Calculated properties

1. clean Ru(0001), reaction Hf(NMe2)4 → Hf(NMe2)3* + NMe2* (Hf(NMe2)4 = tetrakis(dimethylamido)hafnium) at a full inhibitor layer of methanesulfonic acid (bound by MeSO3H → CH3SO3* + ½ H2; 5.7 per nm²), 1.57 nm² cell, gas at 10 Pa: transition-state theory on r2SCAN+rVV10 (remark: not checked against measurements; a structure isn't fully relaxed; an inhibitor lifts off the surface, over an unknown barrier; from a constrained structure, not a true saddle; includes a rearrangement of the surface; the inhibitors move aside, over an unknown barrier; with estimated vibrations) log10 of the pre-exponential factor for the reaction from the adsorbed state in s⁻¹ at 250 °C 8.6, log10 of the surface reaction rate constant relative to the adsorbed state, k in s⁻¹, T = 250 °C -27.4
2. amorphous SiO2 surface bearing 4.1 OH groups per nm², reaction O-H* + MoO2Cl2 → O-MoO2Cl* + HCl at a full inhibitor layer of ethanol (bound by EtOH + OH* → C2H5O* + H2O; 3.4 per nm²), 1.45 nm² cell, gas at 10 Pa: transition-state theory on r2SCAN+rVV10 (remark: not checked against measurements; one patch of a glass that a learned potential made; the slab has a lower form; with estimated vibrations) log10 of the pre-exponential factor for the reaction from the adsorbed state in s⁻¹ at 400 °C 11.6, log10 of the surface reaction rate constant relative to the adsorbed state, k in s⁻¹, T = 400 °C 3.7
3. clean W(110), reaction [C2H3O2]* + Zr(NMe2)4 → NMe2* + [C2H3O2]Zr(NMe2)3* (Zr(NMe2)4 = tetrakis(dimethylamido)zirconium) at a full inhibitor layer of acetic acid (bound by AcOH → C2H3O2* + ½ H2; 7.4 per nm²), 1.48 nm² cell, gas at 10 Pa: transition-state theory on r2SCAN+rVV10 (remark: not checked against measurements; from a constrained structure, not a true saddle; with estimated vibrations) log10 of the pre-exponential factor for the reaction from the adsorbed state in s⁻¹ at 250 °C 8.0, log10 of the surface reaction rate constant relative to the adsorbed state, k in s⁻¹, T = 250 °C -58.9